Calculated properties

LAK + Boltzmann transport with a constant mean free path run on V2GaC [P63/mmc], r2SCAN structure (remark: the same calculation in r2SCAN missed its lab check) finished: apparent charge-carrier density from the modulus of the mean Hall constant at 295 K = 8.94 ×10²² cm⁻³, Hall mobility at 295 K normalized to a 1 nm mean free path = 0.587 cm² V⁻¹ s⁻¹
transition-state theory on r²SCAN+rVV10 run on clean Ru(0001), reaction MoO2Cl2 → MoO2Cl* + Cl* at a full inhibitor layer of aniline (bound by aniline → C6H6N* + ½ H2; 1.9 per nm²), less one molecule per cell,, at a gas pressure of 10 Pa, in a 1.57 nm² simulation cell (remark: not checked against measurements; an upper limit; with estimated vibrations) finished: lg of the reactive collision probability at the surface at 400 °C = 0.0
r²SCAN+rVV10 run on low-density SiO2 glass, one Kr atom, most favorable site in one cell, center to nearest glass atom 3.5 Å before insertion, shortest contact after insertion 3.50 Å for Kr–O, no thermal motion (remark: the glass is a bond-switching model) finished: q_Bader(Kr) = 0.01 e, greatest distance moved by any atom of the glass = 0.02 angstrom, glass-network distortion energy ΔE_dist = 0.00 eV
HSE run on wurtzite GaN alloyed with Sc at 66.7% of the cation sites, σ = 0, single SQS configuration, Sc32Ga16N48 (remark: not checked against measurements) finished: thickness coupling coefficient kt² = 35.5 %
optB88-vdW//rev-vdW-DF2 run on reaction Ti(N(CH3)2)(NH3)* → Ti(HN(CH3)2)(NH2)* on N/Ti-terminated TiN(100) (remark: the same calculation in rev-vdW-DF2 missed its lab check) finished: transition-state energy relative to the adsorbed reactant = 1.18 eV
r²SCAN run on tetragonal (P42/nmc) ZrO2 with Gd on 6.25% of the cation sites and compensating vacancies on 1.56% of the O sites, clamped to the polar phase's (001) plane at 0% biaxial strain, in its own lowest orientation, one quasi-random Zr30Gd2O63 cell (remark: not checked against measurements) finished: tr(ε∞)/3 = 4.99
PBEsol on r²SCAN geometries run on TaSi2 [P6222], V on Ta's site at the stacking fault on (0001), with a shift of 1/6[2-1-10] (remark: not checked against measurements) finished: segregation energy at the site closest to the fault plane (negative = bound) = 0.168 eV, segregation energy at the lowest-energy site near the fault (negative = bound) = 0.025 eV
rev-vdW-DF2 run on SiH2SiH2 adsorbed on Si-terminated ZrSi2(021) (axes c < a < b) finished: net atoms-in-molecules (AIM) charge of the adsorbate = -0.35 e, ΔΦ (after minus before adsorption) at one adsorbate per 0.92 nm² = -0.49 eV, maximum harmonic vibrational wavenumber of the adsorbate = 2127 1/cm
r²SCAN with semicore states run on a-InGaZnO4 obtained at a quenching rate of 3 K ps⁻¹, Ga atom (bonded to 4 O at 1.82 to 1.90 Å), defect-free, melt-quenched sample 5 (remark: such values missed their lab check; a learned potential made the glass) finished: C_Q(⁷¹Ga) = 20.1 MHz
CCSD(T)//ωB97X-D3(BJ) run on gas-phase electron-impact dissociative ionization e + IrO2F → IrOF⁺ + O + 2e (remark: not checked against measurements; some of this molecule's thresholds have a large triples correction) finished: thermodynamic threshold energy at 0 K = 14.97 eV
CCSD(T)//ωB97X-D3(BJ) run on reaction YOCl(g) + e⁻ → YCl⁺(g) + O⁻(g) + e⁻ (remark: not checked against measurements) finished: thermodynamic threshold energy at 0 K = 11.76 eV
HISS run on diamond cubic Si [Fd-3m], vacancy of Si, net spin 0 μB at charge +2 and 1 μB at charge +1 (remark: may be wrong, to judge by measurements; such values missed their lab check) finished: vertical photoluminescence energy for electron capture at charge +2 = 1.14 eV, vertical optical ionization energy, electron to the conduction band, initial charge state +1 = 1.35 eV, vertical transition energy for radiative hole capture, initial charge state +1 = 0.07 eV, E_opt (vertical), hole photoionization to the valence band from charge +2 = 0.28 eV
GGA-PBEsol run on pristine β-Si3N4(0001), band of the C-C stretch of CH3 bonded to C (mixed with the rock of CH3 bonded to C; the lower in wavenumber of 2 such; one mode per cell) at the reacting site after the step Hf(NEtMe)4 → Hf(NEtMe)3* + NEtMe*, in-plane cell area of 1.5 nm² (remark: not checked against measurements; the product may have lower forms; rough, from few k-points) finished: absolute IR intensity A per cell (E ∥ surface, both directions summed) = 69 km/mol
rev-vdW-DF2 run on CH3CCHCCH3 adsorbed on Co/Si-terminated CoSi2(110) (remark: this method missed its lab check) finished: formation energy referenced to gas-phase CH4 and H2 = 3.38 eV
HSE06 on r²SCAN geometries run on amorphous 5:1:6 indium-gallium-zinc oxide, In atom (neighbours O at 2.14, 2.14, 2.15, 2.18, 2.20 and 2.36 Å; nearest metal Zn at 2.99 Å; 4.17 Å from the defect) at an O vacancy holding two H (charge +1; as two H on metals; the missing O was bonded to 2 In and 1 Ga; nearest metals Ga at 1.7 Å, In at 2.1 Å, Zn at 3.1 Å, In at 3.3 Å and Zn at 3.3 Å) (remark: a learned potential made the glass; the structure isn't a minimum in HSE06; this form is never the stable one in HSE06) finished: local s spin magnetization inside the PAW sphere = -0.001 electrons, spin-up minus spin-down p occupancy of the atom's PAW sphere = 0.001 electrons, spin-up minus spin-down d occupation in the atom's PAW sphere = 0.001 electrons
RPBE//r²SCAN+rVV10 run on clean Cu(111), reaction Hf(OtBu)4 → Hf(OtBu)3* + OtBu* (Hf(OtBu)4 = tetrakis(tert-butoxo)hafnium), A = 1.48 nm² per cell (remark: not checked against measurements) finished: energy of the adsorbed products relative to the separated reactants, with surface annealing = 1.76 eV
DD-RSH-CAM run on rhombohedral GeTe, potassium interstitial defect (K_{i}) (remark: the carriers may be the host's own; a lower state may be missing; the guest may have taken a host atom's site; a further charge may be stable; this method missed its lab check) finished: only thermodynamically stable charge state = 1 e
B2GP-PLYP-D3(BJ)//ωB97X-D3(BJ) run on gaseous RhBr, name: rhodium monobromide (remark: not checked against measurements; includes a large, rough spin-orbit shift) finished: VIE = 8.83 eV, adiabatic ionisation energy = 8.74 eV
r²SCAN run on wurtzite AlN with Sc on 41.7% of the cation sites, stress-free, one quasi-random Al28Sc20N48 cell, single domain finished: piezoelectric tensor component e31 = -0.74 C/m², piezoelectric tensor component e15 = -0.20 C/m², effective thin-film piezoelectric coefficient e31,f = -2.81 C/m²
r²SCAN+rVV10 on r²SCAN geometries run on single interstitial Ru atom in a-HfSiO4, charge state -1, EF at midgap, averaged over the lowest-energy site of each cell (remark: not checked against measurements; a learned potential made the glass) finished: solution energy relative to bulk Ru = 4.38 eV, insertion energy relative to an isolated Ru atom = -2.29 eV
PBE0-D3(BJ)//ωB97X-D3(BJ) run on gas-phase dissociative ionization e⁻ + GaMe2(CF3) → GaMe2⁺ + CF3 + 2 e⁻ (remark: not checked against measurements) finished: thermodynamic threshold energy at 0 K = 9.02 eV
r²SCAN run on monoclinic ZrO2 [P21/c], Ge on Zr's site, charge 0 finished: average partial charge from Bader analysis of 4 oxygen atoms 1.9 Å away from the defect center = -1.31 e, Bader charge of one O atom 2.0 Å from the defect center = -1.33 e, Bader charge of one O atom 2.2 Å from the defect center = -1.33 e, Bader charge of one O atom 2.9 Å from the defect center = -1.30 e, Bader charge of one Zr atom 3.2 Å from the defect center = 2.66 e, Bader charge of one Zr atom 3.3 Å from the defect center = 2.67 e
PBEsol ΔSCF on r²SCAN geometries run on wurtzite GaN [P63mc], magnesium-fluorine pair (Mg_{Ga}–F_{i}), charge -2, atom: Mg with 1 F at 1.88 Å and 4 N at 2.05 to 2.14 Å, part of the defect (remark: such values missed their lab check, which had only other elements; the frozen core may make Mg's shifts 10 to 20% too large) finished: Mg 2p core-level binding energy shift relative to substitutional Mg on the Ga site in charge state -1 = -0.32 eV
RPBE//r²SCAN+rVV10 run on α-AlF3(01-12) at the pentacoordinated surface site, reaction Al* + F* + Sn(acac)2(g) → Al(acac)* + SnF(acac)(g) at a top Al atom (originally bonded to 5 F), surface area of 1.92 nm² per cell (remark: not checked against measurements) finished: reaction energy of the ligand's uptake = -0.77 eV